BaAg$_{2}$SiSe$_{4}$ (space group I$\bar{4}$2m, No. 121); GGA-PBEsol; volume: 25 A^3/atom
Ru$_{3}$Co$_{2}$Rh$_{3}$ intermetallic (space group Pmm2, No. 25), 7.5 GPa; BEEF-vdW (remark: doubtful); volume: 13 A^3/atom